First-principles data

We ran PBEsol on HSE06 geometries on the point defect Zn$_{\mathrm{C}}$ in C (carbon) [Fd-3m] (charge +1, spin 3/2, about Td symmetry, nucleus: C with 4 C at 1.50 to 1.55 Å, 1.5 Å from the atom with the most spin, mean of 12 alike) and found that its ¹³C isotropic hyperfine parameter a$_{iso}$ is -2.60 MHz, its ¹³C anisotropic hyperfine parameter b (A∥ = a + 2b) is 1.04 MHz and its local spin population from Voronoi analysis is 0.023 electrons.